We ran DFT (PBEsol) on InCu3O2 (R-3m) (under 10 GPa pressure) and found that its cell volume per atom is 13.6 Å³ per atom. When Mg5HgO6 (P-6m2) is calculated with DFT-LDA, the cell volume per atom is 12.1 Å³ per atom. We ran B3LYP on Zr2SiGeO8 (I-4m2) (remark: doubtful: it includes the strain energy of another functional's geometry) and found that its excess enthalpy over a mechanical mixture of I41/amd ZrSiO4 and I41/amd ZrGeO4 is 6.481 meV/atom. We ran PET-MAD-S 1.6 (machine-learned potential) on Zr2MoAu (P4/mmm) (+1.5% shear strain between [100] and [001]) and found that its frequency of the lowest Γ-point optical mode (negative values denote imaginary frequencies) is 93.78 1/cm. When CuAl5 (P-3m1) (using the AgAl5 cell parameters) is calculated with HSE12s, the theoretical E_gap is 0.00 eV. When Li3Te2 (P4mm) is calculated with hybrid DFT (HSE06), the theoretical E_gap is 0.00 eV. When NbVRuC (P-6m2) is calculated with DFT (PBEsol), the elastic stiffness constant C33 is 485.3 GPa, the elastic stiffness constant C44 is 47.38 GPa, the polycrystalline Poisson's ratio ν (Hill average) is 0.361, the longitudinal wave speed cL in a polycrystal is 6.539 km/s, the isotropic aggregate VS is 3.045 km/s and the elastic-constant Debye temperature TD is 442.0 K. When Sr2MnO3 (Immm) (-1% uniaxial strain along [010]) is calculated with DFT (PBEsol), the magnetic moment per atom is 0.52 Bohr magnetons per atom. When Rb2KInBr4 (P2/m) ([001] axis strained by +2%, remaining dimensions unchanged) is calculated with DFT (r2SCAN), the total energy per atom referenced to zero strain is 1.160 meV/atom and the axial stress under uniaxial loading (tensile positive) is 0.469 GPa. We ran DFT (r2SCAN) on Al4N3P (Pm) and found that its frequency of the lowest Γ-point optical mode (negative values denote imaginary frequencies) is 169.8 1/cm. When Mg2SiSeS3 (P1) is calculated with DFT (r2SCAN), the cell volume per atom is 23.1 Å³ per atom. When Cd3ZnSeTe3 (R3m) ((10-10)-plane biaxial strain: -2.25%) is calculated with DFT (r2SCAN), the frequency of the lowest Γ-point optical mode (negative values denote imaginary frequencies) is 21.28 1/cm. When Ta2V4AsP5 (Cm) is calculated with DFT (r2SCAN), the mass per unit volume is 7.654 g/cm3, the nearest-neighbor distance averaged over all atoms is 2.423 Å, the lattice constant a is 11.47 Å, the cell parameter along the b axis is 3.239 Å, the lattice parameter c is 9.681 Å and the angle β between the conventional lattice vectors a and c is 106.4 deg. When SrCa2Sb2 (P-3m1) is calculated with SevenNet-l3i5 (machine-learned potential), the enthalpy of formation is -1.01 eV per atom. We ran HLE17 on GaAl2As3 (P31m) and found that its theoretical smallest valence-to-conduction band gap at the same k-point is 1.491 eV. We ran MACE-MPA-0 (machine-learned potential) on Na2CdCl4 (Cmmm) and found that its enthalpy of formation is -1.63 eV per atom. When AgIn2AsS2 (I-4m2) is calculated with evGW@r2SCAN, the theoretical E_gap is 0.70 eV. When SrCuH3 (Cmc2_1) (under 5 GPa pressure) is calculated with DFT (r2SCAN), the frequency of the lowest Γ-point optical mode (negative values denote imaginary frequencies) is 112.2 1/cm, the average electronic part of the relative permittivity is 5.888 and the static refractive index n(0) averaged over directions is 2.426. When Cu6Si2N (Fm-3m) is calculated with DFT (r2SCAN), the cell volume per atom is 11.8 Å³ per atom. When NiCuP2 (P-3m1) is calculated with PBEsol+DMFT, the maximum dynamically screened moment of a d shell in the paramagnetic state is 0.033 μ_B, the max. instantaneous d moment is 1.010 μ_B and the mass enhancement m*/m is 1.055. We ran PET-OMat-S (machine-learned potential) on Al2TeS (R3m) (remark: doubtful: it relaxed to a cell whose proportions differ from the given one's by over 8%; without LO-TO splitting) and found that its highest optical phonon frequency at Γ is 339 1/cm. When TiAg (Pmma) ((010)-plane biaxial strain: -2.4%) is calculated with hybrid DFT (HSE06) (remark: doubtful), the total energy per atom referenced to zero strain is 9.901 meV/atom. When Y5SbAs4 (Immm) is calculated with DFT (r2SCAN) (remark: without LO-TO splitting), the highest optical phonon frequency at Γ is 217 1/cm. When Li2InYSe4 (P2/m) is calculated with PET-MAD-S 1.6 (machine-learned potential), the enthalpy of formation is -1.47 eV per atom. When HgI2Br (P1) is calculated with PET-MAD-S 1.6+D3(BJ) (machine-learned potential), the cell volume per atom is 37.7 Å³ per atom. We ran r2SCAN+rVV10 on La3CuSnSe7 (P6_3) (uniaxial strain ∥ [11-20]: -4.5%) and found that its theoretical E_gap is 1.38 eV. We ran hybrid DFT (HSE06) on ZrTiAu (I4mm) (remark: without LO-TO splitting) and found that its highest optical phonon frequency at Γ is 274 1/cm. We ran HSE12s on Pb7S2Se3Te2 (R3m) and found that its theoretical E_gap is 1.08 eV. We ran DFT (PBEsol) on SrMg2As2 (P-3m1) (+4.5% uniaxial strain along [0001]) and found that its average lateral strain is -0.783 %. When Ca3W2O9 (R-3m) is calculated with DFT (PBEsol), the cell volume per atom is 11.9 Å³ per atom. When Zr2S2SeTe (P3m1) is calculated with DFT-LDA, the frequency of the lowest Γ-point optical mode (negative values denote imaginary frequencies) is 30.17 1/cm. When La2YO3 (P-3m1) is calculated with hybrid DFT (HSE06), the theoretical E_gap is 0.00 eV.